Computed values

With LAK on r2SCAN geometries, we obtain for a Zn atom (bonded to 4 O; 3.72 Å from the defect) at an O vacancy (charge +2; the missing O was bonded to 1 In, 1 Ga and 1 Zn; nearest metals Zn at 2.4 Å, In at 2.9 Å, Ga at 3.2 Å, Ga at 3.3 Å and Ga at 3.4 Å) in amorphous oxide with a metal composition of In:Ga:Zn = 1:3:2 (remark: such values missed their lab check; a learned potential made the glass; the sign means little, as η is near 1) a ⁶⁷Zn quadrupolar coupling constant C_Q of -12.7 MHz.

Calculations on a Zn atom (bonded to 4 O; 3.29 Å from the defect) at interstitial H (charge -1; as H on metal; nearest metals In at 1.8 Å, Zn at 2.1 Å, In at 2.8 Å, Ga at 3.1 Å and Zn at 3.3 Å) in InGaZnO4 (amorphous, quench rate = 270 K/ps) with r2SCAN (remark: such values missed their lab check; a learned potential made the glass; usually not the lowest form at this charge; includes a lasting rearrangement of the glass) yield a ⁶⁷Zn quadrupolar coupling constant C_Q of 24.9 MHz and an EFG asymmetry parameter η of 0.89.

Calculations on a Zn atom (bonded to 4 O; to 5 O without the defect; 2.37 Å from the defect) at an O vacancy (charge 0; the missing O was bonded to 1 In, 1 Ga and 1 Zn; nearest metals Ga at 1.4 Å, In at 1.8 Å, Zn at 2.4 Å, Zn at 3.2 Å and Zn at 3.3 Å) in amorphous In-Ga-Zn oxide (In:Ga:Zn = 1:1:2) with LAK on r2SCAN geometries (remark: such values missed their lab check; a learned potential made the glass) yield a ⁶⁷Zn quadrupolar coupling constant C_Q of 31.3 MHz.

Calculations on a Zn atom (bonded to 4 O; 3.87 Å from the defect) at an O vacancy holding two H (charge +2; as one H on metal and a hydroxyl; the missing O was bonded to 2 In, 1 Ga and 1 Zn; nearest metals In at 2.0 Å, In at 2.2 Å, Ga at 2.2 Å, Zn at 2.9 Å and Ga at 3.4 Å) in amorphous oxide with a metal composition of In:Ga:Zn = 3:1:2 with LAK on r2SCAN geometries (remark: such values missed their lab check; a learned potential made the glass; the sign means little, as η is near 1) yield a ⁶⁷Zn quadrupolar coupling constant C_Q of -25.8 MHz.

With LAK on r2SCAN geometries, we obtain for a Zn atom (bonded to 4 O at 1.93 to 2.05 Å) in amorphous oxide with a metal composition of In:Ga:Zn = 2:1:2 (defect-free quenched configuration #1) (remark: such values missed their lab check; a learned potential made the glass) a ⁶⁷Zn quadrupolar coupling constant C_Q of -21.5 MHz.

Calculations on a Zn atom (bonded to 4 O at 1.93 to 2.07 Å) in amorphous oxide with a metal composition of In:Ga:Zn = 1:3:6 (defect-free quenched configuration #4) with r2SCAN (remark: such values missed their lab check; a learned potential made the glass) yield a ⁶⁷Zn quadrupolar coupling constant C_Q of 16.0 MHz and an EFG asymmetry parameter η of 0.45.

Calculations on a Zn atom (bonded to 4 O; 3.48 Å from the defect) at an O vacancy holding one H (charge -1; as H on metal; the missing O was bonded to 2 In and 1 Zn; nearest metals In at 1.9 Å, Zn at 2.1 Å, In at 2.2 Å, In at 3.2 Å and Zn at 3.6 Å) in amorphous indium zinc oxide with an atomic In:Zn ratio of 1:1 with LAK on r2SCAN geometries (remark: such values missed their lab check; a learned potential made the glass; the structure isn't a minimum in HSE06; it may ionize in a larger cell; metals trap two of the electrons, and in HSE06 such forms are almost never as stable as charge +1) yield a ⁶⁷Zn quadrupolar coupling constant C_Q of 12.1 MHz.

Calculations on a Zn atom (bonded to 4 O; 2.35 Å from the defect) at interstitial H (charge -1; as a hydroxyl; nearest metals Zn at 2.2 Å, Zn at 2.4 Å, Zn at 2.4 Å, Zn at 2.4 Å and Zn at 2.4 Å) in amorphous indium zinc oxide with an atomic In:Zn ratio of 1:3 with HSE06 on r2SCAN geometries (remark: such values missed their lab check; a learned potential made the glass; it may ionize in a larger cell; metals trap two of the electrons, and in HSE06 such forms are almost never as stable as charge +1) yield a ⁶⁷Zn quadrupolar coupling constant C_Q of 27.8 MHz.

Calculations on a Zn atom (bonded to 4 O; 3.33 Å from the defect) at an O vacancy holding two H (charge +2; as one H on metal and a hydroxyl; the missing O was bonded to 1 Ga and 3 Zn; nearest metals Ga at 1.9 Å, Zn at 1.9 Å, Zn at 2.1 Å, Zn at 2.8 Å and Zn at 3.3 Å) in amorphous Ga-Zn oxide (Ga:Zn = 1:2) with r2SCAN (remark: such values missed their lab check; a learned potential made the glass; the sign means little, as η is near 1) yield a ⁶⁷Zn quadrupolar coupling constant C_Q of 17.2 MHz and an EFG asymmetry parameter η of 0.94.

With LAK on r2SCAN geometries, we obtain for a Zn atom (bonded to 5 O; 3.93 Å from the defect) at an O vacancy (charge 0; the missing O was bonded to 3 Ga; nearest metals Ga at 1.6 Å, Ga at 1.7 Å, Ga at 2.4 Å, Ga at 2.8 Å and Ga at 3.2 Å) in amorphous oxide with a metal composition of In:Ga:Zn = 1:4:1 (remark: such values missed their lab check; a learned potential made the glass) a ⁶⁷Zn quadrupolar coupling constant C_Q of -7.2 MHz.

Calculations on a Zn atom (bonded to 4 O; 3.76 Å from the defect) at interstitial H (charge -1; as H on metal; nearest metals In at 1.8 Å, Zn at 2.1 Å, In at 2.6 Å, Zn at 2.8 Å and In at 3.0 Å) in amorphous oxide with a metal composition of In:Ga:Zn = 4:1:1 with HSE06 on r2SCAN geometries (remark: such values missed their lab check; a learned potential made the glass; usually not the lowest form at this charge) yield a ⁶⁷Zn quadrupolar coupling constant C_Q of -19.5 MHz.

With r2SCAN with semicore states, we obtain for a Zn atom (bonded to 5 O at 1.96 to 2.16 Å) in amorphous oxide with a metal composition of In:Ga:Zn = 4:2:3 (defect-free quenched configuration #4) (remark: such values missed their lab check; a learned potential made the glass) a ⁶⁷Zn quadrupolar coupling constant C_Q of -24.0 MHz.